r2SCAN run on Pd2AuZn3 in P4/mmm finished: intensity reflection coefficient at 450 nm = 48 %, intensity reflection coefficient at 550 nm = 64 %, intensity reflection coefficient at 633 nm = 80 %, intensity reflection coefficient at 650 nm = 82 %
r2SCAN run on VW2Si6 in C222 finished: V-3d N(EF) per eV per V atom = 0.82, W-5d N(EF) per eV per W atom = 0.46, Si-3p N(EF) per eV per Si atom = 0.039
r2SCAN run on NaPrCr2O8 in I-4m2 finished: hole effective mass in the ab plane = 4.4 m₀, c-axis hole mass mh,c = 10 m₀
r2SCAN+rVV10 run on C6H4KN3O3S in P212121 finished: avg. Bader vol. (K) = 19.7 Å3, avg. Bader vol. (C) = 10.6 Å3, avg. Bader vol. (O) = 16.8 Å3, avg. Bader vol. (N) = 12.9 Å3, avg. Bader vol. (H) = 5.8 Å3, avg. Bader vol. (S) = 4.9 Å3
r2SCAN+rVV10 run on K2SnBr6 in P21/c finished: occupied Br 4p band centre relative to the VBM = -1.15 eV
r2SCAN+U+rVV10 run on KBaCrCl6 in P-31c finished: formation enthalpy = -2.06 eV per atom
r2SCAN run on Ca2Al2Ge3 in C2/m finished: volume-specific absorption cross-section σ_abs/V of a small sphere in H₂O (400–700 nm) = 8.5 μm²/μm³, volume-specific absorption cross-section σ_abs/V of a small sphere in H₂O (700–1350 nm) = 4.8 μm²/μm³
r2SCAN run on CaMgRu2Ge2 in P4mm (remark: metallic, and in good metals electrons carry most of the heat) finished: B/G = 1.91, longitudinal wave velocity = 4.82 km s⁻¹, S-wave velocity VS = 2.68 km s⁻¹, average speed of sound = 2.98 km s⁻¹, θD = 333 K, minimum lattice thermal conductivity = 0.80 W/mK
r2SCAN run on BaMg4Sn2 in P42/mnm finished: formation enthalpy = -0.40 eV per atom
r2SCAN+U run on MgInUCl6 in P-31c finished: energy above the ground-state hull = 54 meV/atom, density ρ = 3.47 g/cm^3
r2SCAN run on Sr2Pd3AuAs4 in P-4m2 finished: calculated energy gap including spin-orbit interaction = 0.00 eV
r2SCAN+U run on phosphophyllite (Zn2Fe(PO4)2·4H2O) finished: B/G = 2.29, longitudinal wave velocity = 5.35 km s⁻¹, S-wave velocity VS = 2.81 km s⁻¹, average speed of sound = 3.14 km s⁻¹, θD = 442 K, minimum lattice thermal conductivity = 1.4 W/mK